First-principles data

We ran PBEsol on Ca5CdO6 (space group Cm) (-1.5% strain applied along the [100] axis) (remark: doubtful) and found that its directionally averaged hole effective mass (harmonic mean) is 2.063 m0. We ran PBEsol on lithium niobate (space group C2/m) (+0.8% strain applied along the [100] axis) (remark: doubtful) and found that its CBM effective mass is 2.41 m0. We ran PBE on TaSbO5 (space group Pm) (remark: without LO-TO splitting) and found that its top zone-centre optical mode is 860 1/cm. We ran MACE-MPA-0 (machine-learned potential) on ThHg2 (space group P6_3/mmc) ((10-10) plane strained biaxially by -2.4%) and found that its strain energy E_s is 10.58 meV/atom and its mean in-plane normal stress in the tension-positive convention is -2.821 GPa.